Simulation summary

r²SCAN linear response predicts that NaFe21O32 (sodium iron oxide) (C2, monoclinic) (transition: Curie) has a linear-response mean-field estimate of the Curie point of 1306 K, a linear-response Curie–Weiss temperature Θ_CW of -1357 K and a spin wave stiffness coefficient calculated by the linear-response method of 1014 meV Å².

r²SCAN predicts that Ru7C (ruthenium carbide) (P-6m2, hexagonal) (no spin) has an atomic volume of 12.6 Å³/atom.

r²SCAN predicts that Mn3IrC (manganese iridium carbide) (Pm-3m, cubic) has a maximum local magnetic moment of 2.84 μB, a magnetisation μ_0M of 0.00 T, an absolute DOS spin polarization at E_F of 0.00 % and an energy of the lowest non-ferromagnetic order relative to the ferromagnetic state of -209 meV per magnetic atom.

r²SCAN gives Co3Ni intermetallic (I4/mmm, tetragonal) an atomic volume of 10.7 Å³/atom.

HSE gives Sr2IrO5 (strontium iridium oxide) (P21/c, monoclinic) an atomic volume of 13.7 Å³/atom.

r²SCAN+rVV10 predicts that MgAl2Se4 spinel has a bulk modulus B of 72 GPa.

r²SCAN gives KBaNbMoO6 (Fddd, orthorhombic) an atomic volume of 13.1 Å³/atom.

r²SCAN+rVV10 predicts that ZnMn2SiS5 (C2, monoclinic) has a total magnetic moment per atom of 0.00 μ_B/atom.

r²SCAN+rVV10 predicts that HfSiF8 (P-4, tetragonal) has a total magnetic moment per atom of 0.00 μ_B/atom.

r²SCAN+U predicts that BaCoPtO4 (P1) has a total magnetic moment per atom of 0.00 μ_B/atom.

r²SCAN predicts that AlMo4N5 (aluminum molybdenum nitride) (R-3m, rhombohedral) has a ΔE_f of -0.66 eV atom⁻¹.

HSE predicts that OsSb2O6 (C2/c, monoclinic) has a computed minimum direct band gap of 1.88 eV.